Formula; System; Theory; min. d(N–Rh), adsorbate N to surface Rh [Å]
NH adsorbed on bare Rh(111); coverage 1.01 per nm², intact; RPBE; 1.98